Computed values

Task: estimate the band alignment in G0W0 (on r²SCAN's bands) result for the (2 1 0) facet of CaLiP (Pnma, no. 62) (remark: about 1.7 eV more on a face of like energy).
Answer: barrier for electrons from InP by G0W0 at the most stable face 2.18 eV